When cubic ZrPbO3 is calculated with DFT (PBEsol) (remark: doubtful), the D_calc is 8.089 g/cm3. Measurements on it find a density of 7.9826 g/cm³ (cubic perovskite, 520 K, X-ray density from lattice constant).
We ran DFT (PBE) on ZrSiO4 (R-3m) and found that its D_calc is 2.216 g/cm3, its mean nearest-neighbor separation is 1.756 angstrom, its a is 5.547 angstrom, its unit-cell parameter c is 30.93 angstrom and its mean distance d_avg of the 4 nearest atoms from the Zr site is 1.933 angstrom. As measured, ZrSiO4 (zircon (high), I41/amd) has a density of 4.68 g/cm³.
We ran DFT-LDA on WZr2HfF12 (No. 166) and found that its D_calc is 4.883 g/cm3, its mean nearest-neighbor separation is 2.017 angstrom, its a is 6.169 angstrom, its unit-cell parameter c is 23.92 angstrom and its mean distance d_avg of the 2 nearest atoms from the F site is 2.042 angstrom.
When Sr (Im-3m) is calculated with DFT (r2SCAN), the D_calc is 2.619 g/cm3, the mean nearest-neighbor separation is 4.163 angstrom, the a is 4.807 angstrom and the mean distance d_avg of the 8 nearest atoms from the Sr site is 4.163 angstrom. Experimentally, it has a density of 2.52 g/cm³ (γ, bcc, high-temperature phase, actual measurement temperature unclear) and a = 4.84 Å (γ, bcc, above 605 C).
We ran DFT (PBE) on Sb (No. 194) and found that its D_calc is 6.701 g/cm3, its mean nearest-neighbor separation is 3.138 angstrom, its a is 4.137 angstrom, its unit-cell parameter c is 4.071 angstrom and its shortest interatomic distance involving Sb is 3.138 angstrom. As measured, Sb (A7, R-3m) has a density of 6.62 g/cm³.
When YLuO3 (P3m1) is calculated with DFT (PBE), the D_calc is 7.833 g/cm3, the mean nearest-neighbor separation is 2.246 angstrom, the a is 3.618 angstrom, the unit-cell parameter c is 5.833 angstrom and the mean distance d_avg of the 7 nearest atoms from the Y site is 2.367 angstrom.
When SbGa7PAs7 (No. 8) is calculated with DFT (PBE), the D_calc is 5.011 g/cm3, the mean nearest-neighbor separation is 2.480 angstrom, the a is 27.76 angstrom, the unit cell dimension b is 4.034 angstrom, the unit-cell parameter c is 6.990 angstrom and the interaxial angle β in the conventional cell is 99.46 degrees.
We ran PBE+D3(BJ) on ordered ZnCl1.5Br0.5 (No. 156) and found that its D_calc is 3.939 g/cm3, its mean nearest-neighbor separation is 2.501 angstrom, its a is 3.608 angstrom, its unit-cell parameter c is 11.86 angstrom and its mean distance d_avg of the 6 nearest atoms from the Zn site is 2.509 angstrom.
We ran DFT (PBEsol) on HfGeSi2O8 (No. 35) and found that its D_calc is 6.443 g/cm3, its mean nearest-neighbor separation is 1.821 angstrom, its a is 6.128 angstrom, its unit cell dimension b is 6.322 angstrom, its unit-cell parameter c is 5.792 angstrom and its mean distance d_avg of the 6 nearest atoms from the Hf site is 2.028 angstrom.
We ran rVV10 on Al2B2N3Sb (P-6m2) and found that its D_calc is 3.398 g/cm3, its mean nearest-neighbor separation is 2.199 angstrom, its a is 3.800 angstrom, its unit-cell parameter c is 9.354 angstrom and its mean distance d_avg of the 3 nearest atoms from the Sb site is 2.194 angstrom.
We ran DFT (PBEsol) on TiHfPb2O6 (No. 123) and found that its D_calc is 9.373 g/cm3, its mean nearest-neighbor separation is 2.137 angstrom, its a is 4.041 angstrom, its unit-cell parameter c is 7.992 angstrom and its mean distance d_avg of the 6 nearest atoms from the Hf site is 2.043 angstrom.
We ran DFT (PBEsol) on MoHfC2 (No. 166) and found that its D_calc is 11.22 g/cm3, its mean nearest-neighbor separation is 2.211 angstrom, its a is 3.144 angstrom, its unit-cell parameter c is 15.48 angstrom and its mean distance d_avg of the 6 nearest atoms from the Hf site is 2.261 angstrom.
We ran DFT (PBEsol) on Ni3CoSi8 (No. 221) (+0.8% biaxial strain in the (110) plane) and found that its D_calc is 4.917 g/cm3, its mean nearest-neighbor separation is 2.314 angstrom, its shortest bond length from Co to its first coordination sphere is 2.304 angstrom, its maximum first-shell bond length around cobalt is 2.315 angstrom and its strain component in the direction normal to (110) is -0.553 %.
When Co (No. 225) is calculated with DFT (PBEsol), the D_calc is 9.404 g/cm3, the mean nearest-neighbor separation is 2.451 angstrom, the a is 3.466 angstrom and the mean distance d_avg of the 12 nearest atoms from the Co site is 2.451 angstrom. Measurements on it find a density of 8.7 g/cm³ (β, 293 K) and a = 3.545 Å (fcc, bulk).
When ReMgSr2Se6 (No. 225) is calculated with DFT (PBE), the D_calc is 5.496 g/cm3, the mean nearest-neighbor separation is 2.715 angstrom, the a is 10.13 angstrom and the mean distance d_avg of the 2 nearest atoms from the Se site is 2.532 angstrom.
When Ge3C2 (No. 44) is calculated with rev-vdW-DF2, the D_calc is 5.667 g/cm3, the mean nearest-neighbor separation is 2.089 angstrom, the a is 2.999 angstrom, the unit cell dimension b is 3.002 angstrom, the unit-cell parameter c is 31.49 angstrom and the average first-shell bond length around the Ge site is 2.323 angstrom.
When GaIn2N2As (No. 44) is calculated with DFT (PBEsol), the D_calc is 6.408 g/cm3, the mean nearest-neighbor separation is 2.107 angstrom, the a is 3.686 angstrom, the unit cell dimension b is 10.72 angstrom, the unit-cell parameter c is 5.275 angstrom and the mean distance d_avg of the 4 nearest atoms from the N site is 2.137 angstrom.
When Cd2AsCl (No. 166) is calculated with DFT (PBE), the D_calc is 5.626 g/cm3, the mean nearest-neighbor separation is 2.845 angstrom, the a is 4.154 angstrom, the unit-cell parameter c is 19.86 angstrom and the mean distance d_avg of the 6 nearest atoms from the Cl site is 3.078 angstrom.
We ran DFT (PBEsol) on Nb2Se5 (No. 10) (at 2 GPa) and found that its D_calc is 5.178 g/cm3, its mean nearest-neighbor separation is 2.473 angstrom and its shortest interatomic distance involving Nb is 2.441 angstrom.
We ran DFT (PBEsol) on Cu2Co (No. 225) and found that its D_calc is 7.757 g/cm3, its mean nearest-neighbor separation is 2.347 angstrom, its a is 5.421 angstrom and its mean distance d_avg of the 4 nearest atoms from the Cu site is 2.347 angstrom.
We ran DFT (PBEsol) on ZrC (No. 186) and found that its D_calc is 5.873 g/cm3, its mean nearest-neighbor separation is 2.180 angstrom, its a is 3.770 angstrom, its unit-cell parameter c is 9.487 angstrom and its mean distance d_avg of the 4 nearest atoms from the Zr site is 2.246 angstrom. In the lab, ZrC (Fm-3m) shows a density of 6730 kg/m³.
We ran DFT (r2SCAN) on Tl2BiAsSnS6 (No. 143) and found that its D_calc is 5.576 g/cm3, its mean nearest-neighbor separation is 2.555 angstrom, its a is 6.817 angstrom, its unit-cell parameter c is 7.428 angstrom and its mean distance d_avg of the 11 nearest atoms from the Tl site is 3.591 angstrom.
We ran DFT-LDA on LuSiGeNbO8 (No. 119) and found that its D_calc is 6.279 g/cm3, its mean nearest-neighbor separation is 1.747 angstrom, its a is 6.608 angstrom, its unit-cell parameter c is 6.014 angstrom and its mean distance d_avg of the 8 nearest atoms from the Lu site is 2.239 angstrom.
When Al6S7 (No. 11) is calculated with DFT (PBEsol), the D_calc is 2.775 g/cm3, the mean nearest-neighbor separation is 2.389 angstrom, the a is 8.322 angstrom, the unit cell dimension b is 3.556 angstrom, the unit-cell parameter c is 15.90 angstrom and the interaxial angle β in the conventional cell is 100.6 degrees.
When Ge2SbInTe5 (No. 156) is calculated with rev-vdW-DF2, the D_calc is 6.356 g/cm3, the mean nearest-neighbor separation is 2.968 angstrom, the a is 4.271 angstrom, the unit-cell parameter c is 16.86 angstrom and the mean distance d_avg of the 6 nearest atoms from the In site is 3.028 angstrom. Measurements on Ge2SbInTe5 (trigonal, P-3m1) find a density of 6.4356 g/cm³ (X-ray density from lattice parameters).
When CdHg3Br8 (P-42m) is calculated with PBE+D3(BJ), the D_calc is 5.641 g/cm3, the mean nearest-neighbor separation is 2.652 angstrom, the a is 5.912 angstrom, the unit-cell parameter c is 11.40 angstrom and the mean distance d_avg of the 2 nearest atoms from the Br site is 2.658 angstrom.
When SnZnIn2O4 (No. 164) is calculated with DFT (PBEsol), the D_calc is 6.248 g/cm3, the mean nearest-neighbor separation is 2.064 angstrom, the a is 3.158 angstrom, the unit-cell parameter c is 14.71 angstrom and the mean distance d_avg of the 2 nearest atoms from the In site is 2.595 angstrom.
When VMnO4 (No. 65) is calculated with DFT (PBEsol), the D_calc is 5.027 g/cm3, the mean nearest-neighbor separation is 1.884 angstrom, the a is 6.290 angstrom, the unit cell dimension b is 6.356 angstrom, the unit-cell parameter c is 2.807 angstrom and the mean distance d_avg of the 6 nearest atoms from the Mn site is 1.889 angstrom.
We ran DFT (PBEsol) on InBSH4 (No. 216) and found that its D_calc is 3.956 g/cm3, its mean nearest-neighbor separation is 1.655 angstrom, its a is 6.476 angstrom and its average first-shell bond length around the H site is 1.241 angstrom.
When ZnSiO3 (No. 72) is calculated with DFT (PBEsol), the D_calc is 3.339 g/cm3, the mean nearest-neighbor separation is 1.691 angstrom, the a is 9.376 angstrom, the unit cell dimension b is 10.92 angstrom, the unit-cell parameter c is 5.496 angstrom and the shortest interatomic distance involving Zn is 1.939 angstrom. When ZnSiO3 (ilmenite, R-3) is measured, the density is 5.253 g/cm³ (X-ray density, powder X-ray diffraction).
When TiScLa2 (No. 25) is calculated with DFT-LDA, the D_calc is 6.148 g/cm3, the mean nearest-neighbor separation is 3.120 angstrom, the a is 3.296 angstrom, the unit cell dimension b is 5.240 angstrom, the unit-cell parameter c is 5.795 angstrom and the mean distance d_avg of the 12 nearest atoms from the Ti site is 3.260 angstrom.
We ran DFT (r2SCAN) on Ge2HfN4 (No. 6) and found that its D_calc is 6.550 g/cm3, its mean nearest-neighbor separation is 1.867 angstrom, its a is 8.157 angstrom, its unit cell dimension b is 3.192 angstrom, its unit-cell parameter c is 8.292 angstrom and its interaxial angle β in the conventional cell is 116.9 degrees.